bare cubic TaN(100), distorted, full inhibitor layer of pyridine (bound by pyridine → C5H4N* + ½ H2), 1.54 nm² cell, 5.2 molecules per nm²; r²SCAN+rVV10 (remark: this method missed its lab check on layers' densities and losses; its electronic state is in doubt; r2SCAN+rVV10's magnetism here may be an artefact); mean reaction energy, ΔE$_{rxn}$, per molecule: -1.81 eV
a-HfO$_{2}$ with an OH site density of 6.7 sites/nm², full inhibitor layer of (dimethylamino)dimethyl(octyl)silane (bound by SiMe2(nOct)(NMe2) + H* → SiC10H23* + C2H7N), inhibitor coverage 2.5 nm⁻² (molecules), 1.19 nm² cell; rev-vdW-DF2//r²SCAN+rVV10 (remark: r2SCAN+rVV10 missed its lab check on layers' densities and losses; one patch of a glass that a learned potential made; sensitive to the site; this layer may not form); mean reaction energy, ΔE$_{rxn}$, per molecule: -1.07 eV
bare TiN(100), full inhibitor layer of (dimethylamino)dimethyl(3,3,3-trifluoropropyl)silane (bound by SiMe2(C2H4CF3)(NMe2) → SiC7H15NF3* + ½ H2), 1.78 nm² cell, 1.7 molecules per nm²; r²SCAN+rVV10 (remark: this method missed its lab check on layers' densities and losses; this layer may not form); mean reaction energy, ΔE$_{rxn}$, per molecule: -1.11 eV
clean Mo(110) surface, full inhibitor layer of (dimethylamino)dimethyl(3,3,3-trifluoropropyl)silane (bound by SiMe2(C2H4CF3)(NMe2) → SiC7H15NF3* + ½ H2), inhibitor coverage 2.0 nm⁻² (molecules), 1.54 nm² cell; r²SCAN+rVV10 (remark: this method missed its lab check on layers' densities and losses); mean reaction energy, ΔE$_{rxn}$, per molecule: -1.48 eV